Simulation summary

Compound	Symmetry	Method	Result
monoclinic Mg2Fr2Po3	C2/m	r²SCAN+rVV10 shifted to the HSE06 gap	calculated absorption threshold measured from the band-gap energy 0.71 eV; photon energy at which the direct absorption coefficient reaches 10 μm⁻¹ 3.03 eV; 589 nm absorption coefficient due to k-conserving transitions 1.3 per μm; ideal solar cell efficiency for a 0.5 μm thick absorber with direct absorption only 19.6 %
C14H8O2N2Br2	P-1	r²SCAN+rVV10	enthalpy of formation -0.13 eV/atom